Computed values

gas-phase reaction Ba(nacnac)2 → Ba(nacnac) + nacnac, nacnac: N,N'-dimethyl-2,4-pentanediiminato by PBE0-D3(BJ) -> shortest Ba-N distance to the leaving ligand in the reactant 2.589 Å, d_max(Ba-N) to the leaving ligand in the reactant 2.664 Å, total Mayer-Wiberg bond order to the leaving ligand 0.30, net charge on the dissociating ligand in the undissociated reactant from Bader analysis -0.79 e, unrelaxed electronic dissociation energy 406 kJ/mol